DFT results

compound	symmetry	system	method	remark	result
NaLiCdO2	P3m1	-	DFT (r2SCAN)	-	formation energy -1.50 eV per atom
BaSr	Cmmm	-	WC	-	volume per atom 51.4 Å3/atom
tetragonal AlY2InN4	I-4	-	DFT (r2SCAN)	without LO-TO splitting	highest optical phonon frequency at Γ 630 cm-1
rhombohedral SnLiAs	R-3m	-	mBEEF	-	volume per atom 21.8 Å3/atom
SrCr2C2	I4/mmm	-	DFT (r2SCAN)	without LO-TO splitting	highest optical phonon frequency at Γ 572 cm-1
monoclinic Nb2Sn2O7	C2/m	-	DFT (r2SCAN)	-	static dielectric constant ε_0 46.6
rhombohedral Al3GaBAs5	R3m	-2.25% (0001) biaxial strain	DFT (r2SCAN)	without LO-TO splitting	highest optical phonon frequency at Γ 643 cm-1
MoPd3Se8	R-3	-	DFT (r2SCAN)	-	formation energy -0.31 eV per atom
GaAl3N2P2	Pm	-	DFT (PBEsol)	doubtful	mean electronic dielectric constant ε_∞ 8.160; direction-averaged n(0) 2.857
rhombohedral PtRbCsH2	R3m	-	HISS	-	theoretical bandgap energy 3.36 eV
triclinic PbB2ZrS3O3	P1	-	DFT (LDA)	doubtful: it includes the strain energy of another functional's geometry	formation energy -1.79 eV per atom
rhombohedral ZrMgN2	R-3m	(0001) biaxial strain, ε_∥ = +2%, ε_⊥ = 0	LC-ωPBE	-	theoretical bandgap energy 7.00 eV
orthorhombic RhRu2YB2	Cmmm	-	DFT (r2SCAN)	-	cell length a 5.541 Å; b-axis length 9.390 Å; unit-cell parameter c 3.011 Å; calculated density 8.807 g/cm3; mean NN distance 2.317 Å
trigonal Sn2TiS4Se2	P-3m1	-	DFT (LDA)	doubtful: the gap is so narrow that the bands may be inverted	m_e* 0.68 m₀
Sc4Pd3AuAg4	Imm2	-	HSEsol	-	volume per atom 17.4 Å3/atom
CaAgAl4Ge2	R-3m	-	optB88-vdW	-	DOS within ~0.2 eV of E_F 0.174 states/eV per atom